Calculated properties

crystal; symmetry; theory; strongest infrared line [cm-1]; strongest infrared line's intensity [km/mol]; total infrared intensity [km/mol]; highest polar longitudinal frequency [cm-1]
C10H8CoN6O4S2; P-1; r²SCAN+rVV10 and HSE06; 2087; 2866; 11441; 3228
cheremnykhite (Pb3Zn3V2TeO14); -; DFT-r2SCAN; 537; 3132; 15950; 900